Computed values

Compound & Symmetry & Case & Functional & Remark & Result \\
\hline
Ca2Cu2AsSb & P-6m2 & -1.2% biaxial strain in the (10-10) plane & MACE-MPA-0 (machine-learned potential) & - & E_strained − E_unstrained 2.120 meV atom⁻¹; average in-plane normal stress (+ tensile, − compressive) -1.308 GPa \\
GeSiSn2 & C2, no. 5 & under uniaxial strain of +2.4% in the [100] direction, other dimensions fixed & PET-OMat-S (machine-learned potential) & - & E_strained − E_unstrained 4.695 meV atom⁻¹; σ_uniaxial (tensile > 0) 2.173 GPa \\
Br2Cl4InLiNa2 & P1, no. 1 & under uniaxial strain of -0.8% in the [100] direction & DFT (PBEsol) & - & E_strained − E_unstrained 0.154 meV atom⁻¹; σ_uniaxial (tensile > 0) -0.234 GPa \\
AsGa2InSb2 & P3m1, no. 156 & (10-10) plane strained biaxially by -1.5% & MACE-MPA-0 (machine-learned potential) & - & E_strained − E_unstrained 3.651 meV atom⁻¹; average in-plane normal stress (+ tensile, − compressive) -1.310 GPa \\
wurtzite zinc telluride & P63mc, no. 186 & shear strain of +2.4% between the [11-20] and [0001] directions & MS0 & - & E_strained − E_unstrained 0.145 meV atom⁻¹; shear stress 0.299 GPa \\
Ge7Si3Sn2 & P3m1, no. 156 & shear strain of +1.5% between the [1-100] and [11-20] directions & GFN1-xTB (tight binding) & - & E_strained − E_unstrained 0.192 meV atom⁻¹; shear stress 0.291 GPa \\
B5N4P & I-4, no. 82 & under uniaxial strain of +1.6% in the [001] direction & DFT (PBEsol) & - & E_strained − E_unstrained 3.014 meV atom⁻¹; σ_uniaxial (tensile > 0) 9.011 GPa \\
sodium chloride & - & (110) plane strained biaxially by +1.6% & PET-OMAD-S (machine-learned potential) & - & E_strained − E_unstrained 1.697 meV atom⁻¹; average in-plane normal stress (+ tensile, − compressive) 0.755 GPa \\
Al3As2GaP2 & Amm2, no. 38 & under uniaxial strain of -0.8% in the [100] direction & PET-OMAD-S (machine-learned potential) & - & E_strained − E_unstrained 0.464 meV atom⁻¹; σ_uniaxial (tensile > 0) -0.867 GPa \\
Ga2Se2Te & I41md, no. 109 & under uniaxial strain of -2% in the [001] direction & r2SCAN meta-GGA & - & E_strained − E_unstrained 1.530 meV atom⁻¹; σ_uniaxial (tensile > 0) -0.844 GPa \\
Mg4Mn4Si3Ge & I4mm & +1.5% uniaxial strain along [110], other dimensions held & HISS & not the ground state; doubtful & E_strained − E_unstrained 1.420 meV atom⁻¹; σ_uniaxial (tensile > 0) 1.783 GPa \\
zinc-blende ZnS & F-43m & -0.8% biaxial strain in the (110) plane & r2SCAN meta-GGA & - & E_strained − E_unstrained 1.167 meV atom⁻¹; average in-plane normal stress (+ tensile, − compressive) -1.202 GPa \\
I4KRb3 & Cmmm, no. 65 & -3% biaxial strain in (001), no Poisson relaxation & SCAN+rVV10 & - & E_strained − E_unstrained 8.921 meV atom⁻¹; average in-plane normal stress (+ tensile, − compressive) -1.070 GPa \\
CaGe4O9 & C2 & +0.5% biaxial strain in the (010) plane & rigid-ion Morse (force field) & - & E_strained − E_unstrained 0.456 meV atom⁻¹; average in-plane normal stress (+ tensile, − compressive) 1.151 GPa \\
antiperovskite NSbSr3 & Pm-3m, no. 221 & (001) plane strained biaxially by -2% & AM05 & - & E_strained − E_unstrained 8.818 meV atom⁻¹; average in-plane normal stress (+ tensile, − compressive) -2.588 GPa \\
L12 CrNi3 & Pm-3m, no. 221 & under uniaxial strain of +2% in the [001] direction, other dimensions fixed & HSE06 hybrid DFT & doubtful & E_strained − E_unstrained 4.326 meV atom⁻¹; σ_uniaxial (tensile > 0) 2.756 GPa \\
In2MgS3Se & P1, no. 1 & under uniaxial strain of +3.6% in the [100] direction & r2SCAN+D4 & - & E_strained − E_unstrained 2.447 meV atom⁻¹; σ_uniaxial (tensile > 0) 0.883 GPa \\
Ag2BGaSSe3 & P1, no. 1 & (001) plane strained biaxially by +1% & r2SCAN meta-GGA & - & E_strained − E_unstrained 0.870 meV atom⁻¹; average in-plane normal stress (+ tensile, − compressive) 0.650 GPa \\
FeNiPt2 & P4/mmm, no. 123 & (001) plane strained biaxially by -0.5% & PET-OMat-S (machine-learned potential) & - & E_strained − E_unstrained 0.530 meV atom⁻¹; average in-plane normal stress (+ tensile, − compressive) -1.195 GPa \\
K2AgIrCl6 & P-3m1 & +0.5% uniaxial strain along [1-100] & r2SCAN meta-GGA & - & E_strained − E_unstrained 0.051 meV atom⁻¹; σ_uniaxial (tensile > 0) 0.117 GPa \\
lithium indium telluride & P-3m1, no. 164 & under uniaxial strain of +1.5% in the [11-20] direction & r2SCAN+rVV10 & - & E_strained − E_unstrained 1.002 meV atom⁻¹; σ_uniaxial (tensile > 0) 0.777 GPa \\
Al3Fe2Ga & C2, no. 5 & (001) plane strained biaxially by +1% & CHGNet 0.3.0 (machine-learned potential) & - & E_strained − E_unstrained 1.686 meV atom⁻¹; average in-plane normal stress (+ tensile, − compressive) 1.841 GPa \\
antifluorite dimagnesium carbide & - & +2.25% biaxial strain in (110), no Poisson relaxation & PET-OMat-S (machine-learned potential) & - & E_strained − E_unstrained 7.839 meV atom⁻¹; average in-plane normal stress (+ tensile, − compressive) 4.220 GPa \\
Ga2SSe2 & Imm2 & +2% biaxial strain in the (001) plane & PET-OMat-S (machine-learned potential) & - & E_strained − E_unstrained 4.235 meV atom⁻¹; average in-plane normal stress (+ tensile, − compressive) 1.255 GPa \\